First-principles data

## ordered Zr0.5Ti0.5SnS4 [No. 12]
PET-OMAD-S (machine-learned potential) results
formation energy from the elements: -0.9 eV atom⁻¹